Computed values

Task: estimate the PET-MAD-S 1.6 (machine-learned potential) result for NbMoSi (Ima2).
Answer: volume 15 Å³ per atom

Task: estimate the r2SCAN result for ordered In0.2Sc0.2Ga0.2Al0.4N (No. 8).
Answer: volume 12 Å³ per atom

Q: What does TPSSh give for CsRbGeCl4 (No. 107) (+1% [110] uniaxial strain)?
A: The volume is 34 Å³ per atom.

Task: estimate the r2SCAN+rVV10 result for TiRu2Ni (No. 123).
Answer: volume 13 Å³ per atom

Task: estimate the BEEF-vdW result for potassium hydrosulfide (KHS) (No. 11).
Answer: volume 25 Å³ per atom

Q: What does PET-OMAD-S+D3(BJ) (machine-learned potential) give for γ-indium monoselenide (+3% [1-100] uniaxial strain)?
A: The volume is 28 Å³ per atom.

Q: What does SevenNet-l3i5 (machine-learned potential) give for Ba2Sn3O8 (No. 12) (+1.5% (001) biaxial strain)?
A: The volume is 17 Å³ per atom.

Task: estimate the PBEsol result for GdTeCl (No. 129).
Answer: volume 25 Å³ per atom

Task: estimate the PBEsol result for Ca2LaTaO6 (R-3).
Answer: volume 14 Å³ per atom

Task: estimate the PBEsol result for BaBiO2Cl (No. 63).
Answer: volume 21 Å³ per atom

Task: estimate the PBEsol result for CGe3Si6 (No. 44).
Answer: volume 19 Å³ per atom

Q: What does HSE06 give for In3Ga2Al2P7 (No. 119)?
A: The volume is 23 Å³ per atom.